Calculated properties

We ran DFT-r2SCAN on a substitutional Sn impurity at the Sb site (Sn_Sb) in CuSbAs₂ (I4̄2d) (site fraction 1/8) and found that its lattice constant a is 5.753 Å, its lattice constant c is 11.66 Å, its mean distance from the doped site to its 4 nearest neighbours is 2.636 Å and its change in volume per atom is -0.398 %.
When Fe₃RhCo₂ (P4/mmm) is calculated with PET-OMat-S (machine-learned potential) (remark: without LO-TO splitting), the highest zone-center phonon is 268 cm-1.